Simulation summary

thermal ALD of ScSi on Sc/Si-terminated ScSi(010) (axes c < a < b) from Sc(MeCp)3, then SiCl4, then H2, doses: 10 Pa for 2 s then 100 Pa for 10 s then 100 Pa for 10 s, with 5 s purges; a mean-field microkinetic model on rev-vdW-DF2 (worse than guessing on published processes) (remark: this model missed its lab check; the model has no silicide that is richer in Si; growth from the precursor alone may be false; the precursor already loosens a ligand as it lands; the model has no sink for the precursor's carbon, so any that stays limits growth; some by-products' volatility is assumed; saturation is unsure, as dense layers rebuild the surface; no growth of ScSi, with solid Sc2C3 favoured; that may be false, as this functional puts deposition too far uphill); net number of Sc atoms deposited per unit area per cycle at 300 °C 0.047 atoms/nm²